Computed values

## trigonal Ga3InP3Sb [#156]
SOGGA results
elastic stiffness c44: 30.14 GPa
polycrystalline Poisson's ratio ν (Hill average): 0.282
hardness (Vickers, empirical estimate): 5.288 GPa
polycrystalline longitudinal elastic wave velocity vl: 4.890 km s⁻¹
S-wave velocity of the polycrystalline material: 2.693 km s⁻¹
Debye temperature derived from elastic moduli: 313.5 K

## cubic GaTi6Zn [#200]
PET-OMat-S (machine-learned potential) results
polycrystalline longitudinal elastic wave velocity vl: 6.108 km s⁻¹
S-wave velocity of the polycrystalline material: 3.511 km s⁻¹
Debye temperature derived from elastic moduli: 458.4 K

## orthorhombic FeSe2
GGA-PBEsol results
remark: without LO-TO splitting
highest phonon wavenumber at q = 0 (without LO–TO splitting): 328 cm^-1

## CdSc2SnO6 [R3], -1% uniaxial strain along [0001]
r2SCANh results
energy at which optical absorption first reaches 10 per micrometre: 5.166 eV
optical reflectance for 589 nm light: 11.46 %
RI at 589 nm: 2.024
extinction coefficient at 589 nm: 0.000
RI at 193 nm: 2.663
extinction coefficient at 193 nm: 0.601

## monoclinic Ba3P4Pd2 [#12]
optB88-vdW results
theoretical energy gap: 0.0 eV

## rhombohedral InOSc2 [#166], at 1.5 GPa
MS1 results
N(E) within ~0.2 eV of EF: 0.305 states/eV per atom
average Fermi velocity: 5.032 10⁵ m/s

## hexagonal Au2Nb [#191], (0001) biaxial strain, ε = +1%
PBEsol+DMFT results
theoretical energy gap: 0.0 eV

## monoclinic GeO2 [#14], lattice fixed to that of TiO2
DD-RSH-CAM results
theoretical energy gap: 4.5 eV
measured: unstrained GeO2 (rutile, P42/mnm): optical gap = 5.35 eV (direct-allowed transition)

## monoclinic As2MoP2W [#8], (010) biaxial strain, ε = +0.75%
BLYP results
N(E) within ~0.2 eV of EF: 0.177 states/eV per atom

## monoclinic AgCuGa2S3Te [#8]
HSE results
theoretical energy gap: 1.2 eV

## orthorhombic Cu2Ni6Zn [#69]
r²SCAN results
polycrystalline longitudinal elastic wave velocity vl: 5.685 km s⁻¹
S-wave velocity of the polycrystalline material: 2.969 km s⁻¹
Debye temperature derived from elastic moduli: 445.4 K

## TeOBr4 [I4/m]
optPBE-vdW results
mean atomic volume: 28 Å^3/atom